Calculated properties

| formula | symmetry | functional | K0 [GPa] |
|---|---|---|---|
| tetragonal Fe2Co3Ag3 | No. 99 | PET-OMat-S (machine-learned potential) | 122 |
| trigonal GaAlAsSb | No. 156 | PBE+D3 | 58 |
| Ga2AlPSb2 | P3m1 | PET-OMat-S (machine-learned potential) | 52 |
| hexagonal YGaO3 | No. 185 | SevenNet-l3i5 (machine-learned potential) | 156 |
| cubic TiFe | No. 221 | PET-OMat-S (machine-learned potential) | 183 |
| rhombohedral CuAl2B6 | No. 166 | MACE-MPA-0 (machine-learned potential) | 189 |
| trigonal Zn3S2Te | No. 156 | GGA-PBE | 57 |
| trigonal Mg6S4SeTe | No. 156 | SevenNet-0 (machine-learned potential) | 46 |